First-principles data

Crystal, Space group, System, Theory, Remark, Result
zinc-blende CdTe, F-43m, "As on Te's site next to In on Cd's site, charge 0", r2SCAN meta-GGA, -, Bader charge of Cd (mean over 3 atoms 3.3 Å from the defect's centre) 0.58 e; Bader charge of Te (mean over 3 atoms 3.6 Å from the defect's centre) -0.61 e; Bader charge of Te (mean over 5 atoms 4.8 Å from the defect's centre) -0.60 e; Bader charge of Te (mean over 3 atoms 5.7 Å from the defect's centre) -0.60 e; Bader charge of Cd (mean over 2 atoms 6.0 Å from the defect's centre) 0.60 e
amorphous InGaZnO4 (cooled at 3 K/ps), -, "O atom (bonded to 2 In, 1 Ga and 1 Zn; 3.12 Å from the defect) at an O vacancy (charge +2; the missing O was bonded to 2 Ga and 2 Zn; nearest metals Ga at 2.1 Å, Zn at 2.2 Å, Zn at 2.3 Å, Ga at 2.4 Å and In at 3.4 Å)", r2SCAN meta-GGA, such values missed their lab check; a learned potential made the glass, quadrupole coupling C_Q of ¹⁷O -2.47 MHz; field-gradient asymmetry η 0.50
Si–N bond cleavage in water of the SiON model cluster Si(OSiH₃)₂(NH₂)–NHSiH₃ by OH⁻ accompanied by N(CH₃)₄⁺, -, "3 further explicit waters, etchant at 1 mol/L, its parts already together, associative path", ωB97M-V/C-PCM//B3LYP-D4, "this method missed its lab check; probably overstates the barrier, as another protonated group would leave first; ωB97M-V's Si-N barriers are far below those from measured etch rates", "Gibbs energy barrier at 25 °C (largest rise from the reactants or any minimum reached first, even off the path) 45.6 kJ/mol; log10 of the Eyring rate per bond in s⁻¹ (25 °C, 1 mol/L of preassociated etchant) 4.8"
intermediate local minimum on the potential energy surface for the gas-phase addition CrO₂Cl₂ + NH₃ → Cr(NH₂O)(OH)Cl₂, -, "singlet, whose only reacting bonds are the old H-N and the new N-O", ωB97M-V//ωB97X-D3(BJ), not checked against measurements; spin-contaminated, enthalpy at 298 K relative to the separated reactants -5.0 kJ/mol